{"compound": "hydroxylated α-cristobalite SiO2(101) (single silanols, 4.9 OH/nm²)", "system": "reaction O-Ge(OEt)3* + NH3 → O-Ge(NH2)(OEt)2* + EtOH (co-reactant's ligand exchange; following O-H* + Ge(OEt)4 → O-Ge(OEt)3* + EtOH; the grafted Ge is bonded to one O of the surface), 1.63 nm² surface cell", "method": "r2SCAN+rVV10", "ΔZPE (adsorbed reactants → transition state) [eV]": -0.05, "ZPE(TS) − ZPE(separated reactants) [eV]": 0.06, "ZPE correction to the pre-reaction adsorption energy [eV]": 0.11, "zero-point vibrational energy (ZPVE) correction to the energy of reaction, from separated reactants to separated products [eV]": 0.03}